Simulation summary

compound; space group; system; theory; result
Lu2MgO4; Fd-3m, no. 227; -; PBE; total magnetic moment per atom 0.00 μB/atom
GdPtCu3Be; R3m, no. 160; -; r2SCAN; E_form -0.38 eV per atom
YbBeSi; P63/mmc, no. 194; -; r2SCAN; "shear elastic modulus 71 GPa; modulus of elasticity 163 GPa"
Fe2Se3; C2/m, no. 12; -; PBE; computed energy gap 0.00 eV
Sr2XeO6; P21/c, no. 14; -; PBE; E_form -1.01 eV per atom
Ce2NCl3; Ibam, no. 72; -; r2SCAN; computed energy gap 1.00 eV
Ta3O4; P-1, no. 2; -; HSE06; computed smallest direct gap 2.12 eV
TiPdSi; P-62m; -; r2SCAN; bulk modulus B0 177 GPa
LuNi2H6; P6/mmm, no. 191; -; r2SCAN; "mass density 7.69 g/cm^3; energy above the lowest-energy combination of other phases -26 meV atom⁻¹; cohesive energy (E_coh) 3.43 eV per atom; D(EF) 0.08 per eV per atom"
Hg3Te2S; C2, no. 5; -; r²SCAN+rVV10; E_form -0.16 eV per atom
Na2MoO3; C2/m; -; r2SCAN; E_form -1.95 eV per atom
Li4VO2F3; C2/m, no. 12; -; r²SCAN+U; mean atomic volume 8.5 Å³ per atom
BaSr3NiO5; R3m, no. 160; -; r²SCAN+U; mean atomic volume 15.9 Å³ per atom
AgCd2F6; C2/m; -; r2SCAN; "largest site-resolved magnetic moment 0.58 Bohr magnetons; magnetization 0.00 T; energy gain of the FM state over the most stable alternative spin configuration -3 meV per magnetic atom"
SrMnP2; Amm2, no. 38; -; r2SCAN; "mass density 3.94 g/cm^3; cohesive energy (E_coh) 3.93 eV per atom"
HfZrAl4; P-3m1; -; r2SCAN; total magnetic moment per atom 0.00 μB/atom
KNaCdTe2; C2/m, no. 12; -; PBE; E_form -0.80 eV per atom
LuYMn4; F-43m, no. 216; -; r2SCAN; E_form -0.10 eV per atom
Cr3V3O10; P-1; -; r²SCAN+U; "mass density 4.83 g/cm^3; energy above the lowest-energy combination of other phases 16 meV atom⁻¹"
LaTiAsO6; P312, no. 149; -; r2SCAN; E_form -2.77 eV per atom
AcRhGe3; I4mm, no. 107; -; r2SCAN; "mass density 8.79 g/cm^3; energy above the lowest-energy combination of other phases -69 meV atom⁻¹; cohesive energy (E_coh) 4.89 eV per atom; D(EF) 0.31 per eV per atom"
KSrRuO4; P4/nmm, no. 129; -; r2SCAN; total magnetic moment per atom 0.00 μB/atom
FeSbO4; I41md, no. 109; double counting: following, kelvin: 600; PBEsol+DMFT at 600 K, paramagnetic; "Eg (DMFT, paramagnetic) 1.9 eV; max. long-lived local moment mz (DMFT, PM phase) 4.7 Bohr magnetons; max. local √⟨m_z²⟩ (DMFT) 4.74 Bohr magnetons"
ordered BeI1.5Br0.5; P2221, no. 17; -; r²SCAN+rVV10; mean atomic volume 30.5 Å³ per atom